DFT results

At the r2SCAN+rVV10 level, Ca2Ge(100) (Pnma) with a ThRh3(111) (Pm-3m) overlayer shows a shortest film–substrate distance of 2.42 Å and an interface dipole of 1.98 eV.

At the r2SCAN+rVV10 with HSE06 band edges level, the CuAlO2(10-10) (P6_3/mmc)/Cu2ZnSnS4(100) (I-4) interface shows an Ev(CuAlO2) - Ev(Cu2ZnSnS4) of -0.216 eV and an Ec(CuAlO2) - Ec(Cu2ZnSnS4) of 1.96 eV.

At the r2SCAN+rVV10 with HSE06 band edges level, the SrTl(100) (Pm-3m)/GeTe(11-20) (R3m) interface (remark: this method failed a lab check: a barrier's change between two metals on one substrate) shows a Schottky barrier Φn of 0.457 eV.

At the r2SCAN+rVV10 with HSE06 band edges level, the Ge(111) (Fd-3m)/CaCrO4(100) (I4_1/amd) interface shows an Ev(Ge) - Ev(CaCrO4) of 3.23 eV and an Ec(Ge) - Ec(CaCrO4) of 0.340 eV.

At the r2SCAN+rVV10 with HSE06 band edges level, Pm-3m SrZrO3(110) on F-43m GaSb(110) shows an Ev(SrZrO3) - Ev(GaSb) of -4.08 eV and an Ec(SrZrO3) - Ec(GaSb) of 0.157 eV.

According to r2SCAN, amorphous HfO2 with a Mo3Hf metal gate (remark: a learned potential made the glass) has a vacuum work function of the separated metal slab of 3.72 eV and an unrelaxed work of separation of 3.37 J m-2.

According to r2SCAN+rVV10 with HSE06 band edges, the Cu2SnTe3(101) (Imm2)/BiCuS2(001) (Pnma) interface (remark: this method failed a lab check: a barrier's change between two metals on one substrate) has a Schottky barrier Φn of 0.0261 eV and a Schottky barrier Φp of 1.18 eV.

According to r2SCAN+rVV10, HfRu(110) (Pm-3m) with a Hf5Te4(110) (I4/m) overlayer has an interface separation energy of 2.09 J m-2, a shortest film–substrate distance of 2.76 Å and a work function difference (Hf5Te4 minus HfRu) of -0.935 eV.